Computed values

* AuGeP (space group C2), hole transport: r2SCAN + SOC (remark: The undoped crystal's own electrons and holes change the coefficient by 10 μV/K or more up to 10¹⁸ per cm³ at 600 K and up to 10¹⁹ at 900 K, and the second set's often at heavier doping and lower temperature too. Those values hang on the gap, and on giving electrons and holes the same relaxation time. r2SCAN usually makes a gap too narrow. HSE06 gives these bands a gap of 0.57 eV) highest power factor over relaxation time (with a coefficient of at least 100 microvolt per K, 300 K) 18 ×10¹⁰ W/(m K² s)
* Bi2MnTiO6 (space group R3), at 300 K: r2SCAN+U lattice thermal conductivity within one 100 nm grain (a) 2.0 W/(m K), lattice thermal conductivity within one 100 nm grain (b) 2.0 W/(m K), lattice thermal conductivity within one 100 nm grain (c) 1.6 W/(m K)
* Ge4SiS6 (space group Cc): r2SCAN and r2SCAN+rVV10 largest Pockels coefficient 2.23 pm/V, largest n3r 46.0 pm/V, largest n3r over the permittivity along the field 3.51 pm/V
* GaRuF6 (space group R-3), at 600 K: DFT-r2SCAN frequency below which heat is carried (50%) 73 cm-1, frequency below which heat is carried (90%) 191 cm-1
* Ba5Pt2O9 (space group P321): DFT-r2SCAN rms displacement along one axis at 298 K (Ba) 0.094 Å, rms displacement along one axis at 298 K (Pt) 0.066 Å, rms displacement along one axis at 298 K (O) 0.095 Å
* CoInTeO6 (space group P312): r2SCAN+U largest longitudinal e 0.17 C/m², largest longitudinal d 0.8 pC/N, largest shear d 2.8 pC/N, size of hydrostatic d 0.0 pC/N, largest longitudinal g 8.4 mV m/N, largest thickness coupling k2 0.1 %
* RbLi2(BH4)3 (space group P6222), electrons: r2SCAN + SOC Seebeck coefficient at 900 K (doping 1e+18 per cm³) -556 μV/K, Seebeck coefficient at 900 K (doping 1e+19 per cm³) -359 μV/K, Seebeck coefficient at 900 K (doping 1e+20 per cm³) -175 μV/K, Seebeck coefficient at 900 K (doping 1e+21 per cm³) -60 μV/K
* CeRu4As12 (space group Im-3): DFT-r2SCAN rms displacement along one axis at 298 K (Ce) 0.110 Å, rms displacement along one axis at 298 K (Ru) 0.054 Å, rms displacement along one axis at 298 K (As) 0.064 Å
* Ag2SO4 (space group I-42m): DFT-r2SCAN vibrational free energy (50 K) 71 meV/atom, vibrational free energy (100 K) 66 meV/atom, vibrational free energy (200 K) 48 meV/atom, vibrational free energy (298 K) 23 meV/atom, vibrational free energy (600 K) -90 meV/atom, vibrational free energy (1000 K) -294 meV/atom
* PbFCl-type HoSF: DFT-r2SCAN rms displacement along one axis at 298 K (Ho) 0.068 Å, rms displacement along one axis at 298 K (S) 0.072 Å, rms displacement along one axis at 298 K (F) 0.086 Å
* barium metasilicate (space group C2/c), at 600 K: DFT-r2SCAN lattice thermal conductivity within one 100 nm grain (a) 1.1 W/(m K), lattice thermal conductivity within one 100 nm grain (b) 1.1 W/(m K), lattice thermal conductivity within one 100 nm grain (c) 1.4 W/(m K)
* InGaO3 (space group R-3), at 600 K: DFT-r2SCAN cubic forces at classical thermal displacements percent of harmonic 20, four phonon percent of heat carrying phonons scattering 9, tunnelling percent of conductivity 11